Simulation summary

## orthorhombic ZrTaAl in Imma
DFT-PBEsol results
cell volume per atom: 18.8 Å3/atom

## cubic IrLiIn₂ in Fm3̄m, keeping the IrRhIn₂ lattice
M06-SX results
calculated Eg: 0.00 eV

## cubic ZrRu₂Si in Fm3̄m, uniaxially strained by -3% along [001], zero transverse strain
evGW0@r2SCAN results
calculated Eg: 0.43 eV

## rhombohedral ordered Cs₀.₅RbNa₁.₅Sb in R3̄m
MACE-MPA-0 (machine-learned potential) results
VRH shear modulus G: 5.34 GPa
VRH Young's modulus: 13.88 GPa
elastic stiffness constant C11: 16.41 GPa
elastic stiffness constant C12: 5.53 GPa
elastic stiffness constant C13: 9.34 GPa
elastic stiffness constant C33: 28.83 GPa

## trigonal InGaAlAs₃ in P3m1
mBJ results
average electron effective mass: 0.10 mₑ

## ScIn3GaN5 in R3m
PET-MAD-S 1.6 (machine-learned potential) results
bulk modulus K: 144 GPa

## tetragonal Sc₂AuAl in P4/mmm
DFT-HSE06 results
formation energy from the elements: -0.66 eV/atom

## tetragonal Sc₂Au₄Cu₂B in I4/mmm
DFT-r2SCAN results
density: 11.71 g/cc
mean nearest-neighbour distance: 2.321 Å
lattice parameter a: 6.378 Å
c-axis lattice parameter: 7.082 Å
average Au-site bond length (first coordination sphere): 2.190 Å

## monoclinic Na₂YBiTe₄ in P2/m, biaxial ε∥ = -2%, (100) plane
GW (G0W0@r2SCAN) results
calculated Eg: 2.27 eV

## hexagonal NaCuS in P6̄m2
PET-OMat-S (machine-learned potential) results
elastic stiffness constant C44: 13.96 GPa
Poisson's ratio (Voigt–Reuss–Hill average): 0.281
polycrystalline longitudinal sound velocity: 4.947 km s⁻¹
transverse elastic wave velocity in the polycrystal: 2.729 km s⁻¹
elastic-constant Debye temperature TD: 342.7 K

## PtNi4 in I4/m, -4.5% uniaxial strain along [110]
MEAM (force field) results
remark: without LO-TO splitting
highest optical phonon frequency at Γ: 278 1/cm

## orthorhombic ordered Cs₀.₅Na₀.₅MgSb₀.₅As₀.₅ in Imm2
DFT-HSE06 results
remark: doubtful: it includes the strain energy of another functional's geometry
mixing energy relative to CsNaMg₂Sb₂ and CsNaMg₂As₂ in the P4mm structure: 6.436 meV atom⁻¹

## D03 triiron aluminide, biaxial ε∥ = +1.2%, (111) plane
DFT-PBEsol results
net magnetization: 1.47 μB/atom
experiment: unstrained Fe3Al (Fm-3m): saturation moment per atom = 1.3 μB

## orthorhombic In₂Ga₃BP₆ in Pmm2
DFT-HSE06 results
cell volume per atom: 20.4 Å3/atom

## monoclinic Cd₂Sn₂As₂BiSb in C2
PBE0 results
calculated smallest direct gap: 0.574 eV

## monoclinic ordered Zn₀.₂₅Cd₀.₇₅S₀.₅Te₀.₅ in Cm
DFT-r2SCAN results
remark: doubtful
hole effective mass (harmonic mean over directions): 0.269 mₑ